First-principles data

crystal & space group & method & result \\
\hline
Cu2GeS3TeZn & Cm & DFT (r2SCAN) & rms displacement at 298 K (Cu, a) 0.120 Å; rms displacement at 298 K (Cu, b) 0.127 Å; rms displacement at 298 K (Cu, c) 0.118 Å; rms displacement at 298 K (Zn, a) 0.106 Å; rms displacement at 298 K (Zn, b) 0.111 Å; rms displacement at 298 K (Zn, c) 0.110 Å \\
AgCuHgS4Si & I-4 & DFT (r2SCAN) & rms displacement at 298 K (Si, c) 0.093 Å; rms displacement at 298 K (Si, perpendicular to c) 0.090 Å; rms displacement at 298 K (S, c) 0.110 Å; rms displacement at 298 K (S, perpendicular to c) 0.109 Å \\
Lu(CH3ON)2(HCO2)3 & C2 & DFT (r2SCAN) & rms displacement at 298 K (N, a) 0.204 Å; rms displacement at 298 K (N, b) 0.135 Å; rms displacement at 298 K (N, c) 0.171 Å; rms displacement at 298 K (H, a) 0.274 Å; rms displacement at 298 K (H, b) 0.235 Å; rms displacement at 298 K (H, c) 0.241 Å \\
β-Li3PO4 & Pmn21 & DFT (r2SCAN) & rms displacement at 298 K (O, a) 0.085 Å; rms displacement at 298 K (O, b) 0.086 Å; rms displacement at 298 K (O, c) 0.086 Å \\
Cu2In2S5Zn & Cm & DFT (r2SCAN) & rms displacement at 298 K (In, a) 0.103 Å; rms displacement at 298 K (In, b) 0.102 Å; rms displacement at 298 K (In, c) 0.106 Å; rms displacement at 298 K (S, a) 0.099 Å; rms displacement at 298 K (S, b) 0.099 Å; rms displacement at 298 K (S, c) 0.098 Å \\
gallium orthoniobate (GaNbO4) & Pnc2 & DFT (r2SCAN) & rms displacement at 298 K (Ga, a) 0.060 Å; rms displacement at 298 K (Ga, b) 0.070 Å; rms displacement at 298 K (Ga, c) 0.077 Å; rms displacement at 298 K (Nb, a) 0.060 Å; rms displacement at 298 K (Nb, b) 0.057 Å; rms displacement at 298 K (Nb, c) 0.060 Å \\
Pb2HgO2I2 & C2/m & r2SCAN+rVV10 & rms displacement at 298 K (O, c) 0.112 Å; rms displacement at 298 K (I, c) 0.134 Å \\
Ag2GeHgS3Te & Cm & r2SCAN+rVV10 & rms displacement at 298 K (Ge, a) 0.108 Å; rms displacement at 298 K (Ge, b) 0.112 Å; rms displacement at 298 K (Ge, c) 0.110 Å; rms displacement at 298 K (Te, a) 0.128 Å; rms displacement at 298 K (Te, b) 0.173 Å; rms displacement at 298 K (Te, c) 0.135 Å \\
Dy(HCO2)3 & R3m & DFT (r2SCAN) & rms displacement at 298 K (O, c) 0.095 Å; rms displacement at 298 K (O, perpendicular to c) 0.110 Å \\
Sr2AgRuO6 & R3 & DFT (r2SCAN) & rms displacement at 298 K (O, c) 0.127 Å; rms displacement at 298 K (O, perpendicular to c) 0.122 Å \\
H2KO3PS & Cm & DFT (r2SCAN) & rms displacement at 298 K (K, a) 0.165 Å; rms displacement at 298 K (K, b) 0.153 Å; rms displacement at 298 K (K, c) 0.165 Å; rms displacement at 298 K (H, a) 0.162 Å; rms displacement at 298 K (H, b) 0.153 Å; rms displacement at 298 K (H, c) 0.164 Å \\
AsMnO8Y2 & I-4m2 & r2SCAN+U & rms displacement at 298 K (O, c) 0.078 Å; rms displacement at 298 K (O, perpendicular to c) 0.099 Å \\
Mn2NbO7P & Cm & r2SCAN+U & rms displacement at 298 K (P, a) 0.063 Å; rms displacement at 298 K (P, b) 0.088 Å; rms displacement at 298 K (P, c) 0.076 Å; rms displacement at 298 K (O, a) 0.090 Å; rms displacement at 298 K (O, b) 0.109 Å; rms displacement at 298 K (O, c) 0.100 Å \\
Ag2SeSnTe2 & Cmc21 & r2SCAN+rVV10 & rms displacement at 298 K (Te, a) 0.143 Å; rms displacement at 298 K (Te, b) 0.172 Å; rms displacement at 298 K (Te, c) 0.171 Å; rms displacement at 298 K (Se, a) 0.170 Å; rms displacement at 298 K (Se, b) 0.130 Å; rms displacement at 298 K (Se, c) 0.124 Å \\
AlGa2Sb3 & I-4m2 & r2SCAN+rVV10 & rms displacement at 298 K (Ga, c) 0.111 Å; rms displacement at 298 K (Ga, perpendicular to c) 0.110 Å; rms displacement at 298 K (Al, c) 0.108 Å; rms displacement at 298 K (Al, perpendicular to c) 0.110 Å; rms displacement at 298 K (Sb, c) 0.104 Å; rms displacement at 298 K (Sb, perpendicular to c) 0.102 Å \\
silver fluosilicate (Ag2SiF6) & C2/m & DFT (r2SCAN) & rms displacement at 298 K (Ag, a) 0.172 Å; rms displacement at 298 K (Ag, b) 0.175 Å; rms displacement at 298 K (Ag, c) 0.143 Å; rms displacement at 298 K (Si, a) 0.140 Å; rms displacement at 298 K (Si, b) 0.136 Å; rms displacement at 298 K (Si, c) 0.130 Å \\
AsGeSe & Pnna & r2SCAN+rVV10 & rms displacement at 298 K (Se, a) 0.135 Å; rms displacement at 298 K (Se, b) 0.132 Å; rms displacement at 298 K (Se, c) 0.126 Å \\
Mg5STe4 & I-4m2 & r2SCAN+rVV10 & rms displacement at 298 K (Mg, c) 0.148 Å; rms displacement at 298 K (Mg, perpendicular to c) 0.137 Å; rms displacement at 298 K (Te, c) 0.138 Å; rms displacement at 298 K (Te, perpendicular to c) 0.130 Å; rms displacement at 298 K (S, c) 0.137 Å; rms displacement at 298 K (S, perpendicular to c) 0.114 Å \\
BaCu2S3SeSn & P1 & r2SCAN+rVV10 & rms displacement at 298 K (Sn, a) 0.099 Å; rms displacement at 298 K (Sn, b) 0.118 Å; rms displacement at 298 K (Sn, c) 0.099 Å; rms displacement at 298 K (Se, a) 0.124 Å; rms displacement at 298 K (Se, b) 0.125 Å; rms displacement at 298 K (Se, c) 0.123 Å \\
Zn3Se2S & Cc & DFT (r2SCAN) & rms displacement at 298 K (S, a) 0.092 Å; rms displacement at 298 K (S, b) 0.092 Å; rms displacement at 298 K (S, c) 0.092 Å \\
Cu2HgS2Se2Si & C2 & DFT (r2SCAN) & rms displacement at 298 K (Si, a) 0.088 Å; rms displacement at 298 K (Si, b) 0.088 Å; rms displacement at 298 K (Si, c) 0.088 Å; rms displacement at 298 K (Se, a) 0.106 Å; rms displacement at 298 K (Se, b) 0.100 Å; rms displacement at 298 K (Se, c) 0.099 Å \\
F3MoNa3O3 & R3 & DFT (r2SCAN) & rms displacement at 298 K (Na, c) 0.127 Å; rms displacement at 298 K (Na, perpendicular to c) 0.114 Å; rms displacement at 298 K (Mo, c) 0.086 Å; rms displacement at 298 K (Mo, perpendicular to c) 0.085 Å; rms displacement at 298 K (O, c) 0.124 Å; rms displacement at 298 K (O, perpendicular to c) 0.112 Å \\
Ga2GeLi2S6 & Fdd2 & DFT (r2SCAN) & rms displacement at 298 K (Ge, a) 0.103 Å; rms displacement at 298 K (Ge, b) 0.097 Å; rms displacement at 298 K (Ge, c) 0.110 Å; rms displacement at 298 K (S, a) 0.114 Å; rms displacement at 298 K (S, b) 0.126 Å; rms displacement at 298 K (S, c) 0.122 Å \\
MnSe5Zn4 & R3m & DFT (r2SCAN) & rms displacement at 298 K (Zn, c) 0.117 Å; rms displacement at 298 K (Zn, perpendicular to c) 0.116 Å; rms displacement at 298 K (Mn, c) 0.114 Å; rms displacement at 298 K (Mn, perpendicular to c) 0.129 Å; rms displacement at 298 K (Se, c) 0.102 Å; rms displacement at 298 K (Se, perpendicular to c) 0.104 Å \\